Simulation summary

Formula, System, Method, Solution enthalpy ΔH_sol of antimony [eV], Solution energy of Sb at the solubility limit [eV], Change in crystal volume on incorporating a single antimony impurity [Å^3], Enthalpy of solution at saturation relative to that from the pure element [eV]
CaF2-type NiSi₂, dilute Sb dopant, r2SCAN, 1.98, 1.98, 14.4, 0.00